First-principles data

[PBEsol] GaAlO3 in R3c: hole mass (harmonic mean over directions) = 1.481 m_e